Computed values

r2SCAN predicts that Ni$_2$Te$_3$Y (space group P2$_1$/m) has an imaginary dielectric function ε$_2$ (interband only) at 0.5 eV of 45, an imaginary dielectric function ε$_2$ (interband only) at 0.75 eV of 31, an imaginary dielectric function ε$_2$ (interband only) at 1 eV of 19, an imaginary dielectric function ε$_2$ (interband only) at 1.25 eV of 9.7, an imaginary dielectric function ε$_2$ (interband only) at 1.5 eV of 7.7 and an imaginary dielectric function ε$_2$ (interband only) at 2 eV of 6.2.

r2SCAN gives CoFeNiZn (space group F$\bar{4}$3m) an imaginary dielectric function ε$_2$ (interband only) at 3 eV of 11 and an imaginary dielectric function ε$_2$ (interband only) at 5 eV of 5.7.